Simulation summary

I-42d ZnGeAs2(110)/F-43m ZnSe(110) by r2SCAN+rVV10 with HSE06 band edges (remark: not checked against measurements) → valence offset (film less substrate) 1.02 eV, conduction offset (film less substrate) -0.30 eV